First-principles data

| Crystal | Space group | Case | Method | Transition level above valence band (0/-2) [eV] | Transition level below conduction band (0/-2) [eV] |
|---|---|---|---|---|---|
| Ag<sub>6</sub>W<sub>3</sub>O<sub>8</sub>(TeO<sub>3</sub>)<sub>4</sub> | C2/c | Te<sub>W</sub>, on the 8f position with (x, y, z) = (0.16, 0.31, 0.34) | r²SCAN with HSE06 band edges | 2.17 | 1.72 |